DFT results

- hexagonal Y2Ni2GeSi (space group No. 187): RPA@r²SCAN (remark: doubtful: it includes the strain energy of another functional's geometry) formation energy from the elements -0.79 eV/atom
- tetragonal CrRh4 (space group No. 87), +1% strain along the [100] axis, no transverse cell relaxation: DFT (r2SCAN) (remark: without LO-TO splitting) highest Γ-point phonon frequency 215 cm⁻¹
- orthorhombic La2Pd2O3N (space group No. 69): r²SCAN+rVV10 formation energy from the elements -1.86 eV/atom
- trigonal Ga5AlP6 (space group No. 156): DFT (r2SCAN) εs 11.1